According to r2SCAN+rVV10, a Ni adatom on Rh(111) (remark: this method missed its lab check on metal adatoms; the slab's magnetism may be an artefact) has an adatom adsorption energy E_ads (gas-phase atom as zero, negative if bound) of -3.782 eV.
According to RPBE, isolated Mo(ads) on biaxially strained Pt(111) (ε = −3%, compressive) (remark: the same calculation in r2SCAN+rVV10 missed its lab check on metal adatoms; functionals disagree on its spin) has an adatom adsorption energy E_ads (gas-phase atom as zero, negative if bound) of -3.799 eV.
At the r2SCAN+rVV10 level, isolated Ni(ads) on biaxially strained Cu(111) (ε = −3%, compressive) (remark: this method missed its lab check on metal adatoms; functionals disagree on its spin) shows an adatom adsorption energy E_ads (gas-phase atom as zero, negative if bound) of -3.138 eV.
According to rev-vdW-DF2, an individual tin atom adsorbed on Si(111) whose outermost atoms are each terminated by one fluorine atom (remark: the same calculation in r2SCAN+rVV10 missed its lab check on metal adatoms; a lower site may have been missed; the adatom is metastable, as it's lower once it enters or rearranges the surface; an idealized termination) has an adatom adsorption energy E_ads (gas-phase atom as zero, negative if bound) of -1.034 eV.
At the DFT-PBEsol level, a single Co adatom on Al(111) with Mg in a quarter of its top layer (remark: the same calculation in r2SCAN+rVV10 missed its lab check on metal adatoms; the adatom is metastable, as it's lower once it enters or rearranges the surface; functionals disagree on its spin; the added element's arrangement is assumed) shows an adatom adsorption energy E_ads (gas-phase atom as zero, negative if bound) of -4.549 eV.
According to RPBE, a single Au adatom on Co(0001) under 3% of biaxial tension (remark: the same calculation in r2SCAN+rVV10 missed its lab check on metal adatoms) has an adatom adsorption energy E_ads (gas-phase atom as zero, negative if bound) of -2.647 eV.
According to r2SCAN+rVV10, a single Os adatom on W(100) (remark: this method missed its lab check on metal adatoms; the program warned about an electronic state; the slab's magnetism may be an artefact) has an adatom adsorption energy E_ads (gas-phase atom as zero, negative if bound) of -8.397 eV.
According to DFT-PBEsol, one Pt adatom on strained Ag(111) (εxx = εyy = +3%) (remark: the same calculation in r2SCAN+rVV10 missed its lab check on metal adatoms) has an adatom adsorption energy E_ads (gas-phase atom as zero, negative if bound) of -4.331 eV.
At the HSE06+D3(BJ)//r2SCAN+rVV10 level, Ta_1 on monolayer WS2 (remark: the same calculation in r2SCAN+rVV10 missed its lab check on metal adatoms; the adatom is metastable, as it's lower once it enters or rearranges the surface) shows an adatom adsorption energy E_ads (gas-phase atom as zero, negative if bound) of -2.293 eV.
At the rev-vdW-DF2 level, a single platinum adatom on a bare NiAl(110) surface (remark: the same calculation in r2SCAN+rVV10 missed its lab check on metal adatoms) shows an adatom adsorption energy E_ads (gas-phase atom as zero, negative if bound) of -5.585 eV.
According to RPBE, a single nitrogen adatom on a bare RuAl(110) surface (remark: not checked against measurements) has an adatom adsorption energy E_ads (gas-phase atom as zero, negative if bound) of -5.499 eV.